Simulation summary

F⁻ production by DEA to gas-phase CF3CH2CHF2 with CF3CH2CHF as the neutral fragment, parent molecule: 1,1,1,3,3-pentafluoropropane; B2GP-PLYP-D3(BJ)//ωB97X-D3(BJ) (remark: not checked against measurements); thermochemical threshold at 0 K 1.64 eV
the gas-phase dissociative ionization e⁻ + SeO2F2 → SeOF2 + O⁺ + 2 e⁻; CCSD(T)//ωB97X-D3(BJ) (remark: not checked against measurements); thermochemical threshold at 0 K 15.73 eV
dipolar dissociation (DD) channel e⁻ + WCl5(OH) → Cl⁻ + [WCl4(OH)]⁺ + e⁻ (gas phase); PBE0-D3(BJ)//ωB97X-D3(BJ) (remark: not checked against measurements); thermochemical threshold at 0 K 6.95 eV
the gas-phase dissociative ionization e⁻ + MoF5(NHMe) → MoF4(NHMe)⁺ + F + 2 e⁻; ωB97M-V//ωB97X-D3(BJ) (remark: not checked against measurements); thermochemical threshold at 0 K 12.35 eV